Simulation summary

## RbEuMnO3 [Cmcm]
DFT-HSE06 results
largest sphere-integrated Eu moment magnitude: 5.94 μ_B
largest sphere-integrated Mn moment magnitude: 3.79 μ_B

## UH₂Cl₂ [R-3m]
r2SCAN+rVV10 results
magnetic moment at the U site: 1.58 μ_B

## V₂CTe₂ [R-3m]
r2SCAN+rVV10 results
electron occupation of the 5p subshell per tellurium atom: 4.2
occupied Te 5p band center relative to the Fermi level: -3.54 eV

## Ca₆CuAu₃ [P2₁/m]
DFT-r2SCAN results
electron occupation of the 3d subshell per copper atom: 9.9
occupied Cu 3d band center relative to the Fermi level: -2.85 eV
electron occupation of the 5d subshell per gold atom: 9.9
occupied Au 5d band center relative to the Fermi level: -4.90 eV

## Ba₈Au₃In₂ [Cmmm]
DFT-r2SCAN results
unscreened Drude plasma frequency ħω_p: 2.42 eV
minimum Drude plasma frequency over polarization directions: 1.99 eV
energy of the lowest plasmon mode: 8.54 eV
−ε_1/ε_2 at 633 nm: 0.28
opaque-surface solar absorptance α_sol: 50 %
visible light transmission (VLT) through a 10 nm film: 52 %

## ZrCuGaAl [Pmmm]
DFT-r2SCAN results
N_4d(E_F) of Zr in states/(eV·Zr atom): 0.76
N_3d(E_F) of Cu in states/(eV·Cu atom): 0.13
N_4s(E_F) of Ga in states/(eV·Ga atom): 0.009
N_4p(E_F) of Ga in states/(eV·Ga atom): 0.15
N_3p(E_F) of Al in states/(eV·Al atom): 0.17

## Ba₂Pt₂Sb [C2/c], recoil-free γ-ray resonance absorption by antimony-121
r2SCAN+rVV10 results
antimony isomer shift referenced to InSb: 0.97 mm/s
quadrupole coupling eQV_zz at the Sb site: -7.50 mm/s
EFG tensor eigenvalue V_zz for Sb: 17.1 ×10²¹ V/m²
Sb-site field-gradient asymmetry parameter: 0.60

## Sr2Pt3InSn4 [P-4m2]
DFT-r2SCAN results
minimum Pt–Sn interatomic distance: 2.63 angstrom
minimum In–Sn interatomic distance: 2.83 angstrom
minimum Sr–Sn interatomic distance: 3.48 angstrom